amorphous InZnO_x (In/Zn = 2/1), In atom (bonded to 5 O; to 6 O without the defect; 2.70 Å from the defect) at an O vacancy (charge +2; the missing O was bonded to 4 In; nearest metals In at 2.4 Å, In at 2.4 Å, In at 2.7 Å, In at 2.9 Å and Zn at 3.6 Å)
functional: r²SCAN
remark: not checked against measurements; a learned potential made the glass; without the cell's charged background, about 0.2 eV higher per unit of positive charge; with the core hole its sign may differ
initial-state indium 1s core-electron binding energy minus its mean value in the film without defects: 0.06 eV
initial-state In 1s core-level binding energy shift relative to the same atom in the defect-free structure: 0.04 eV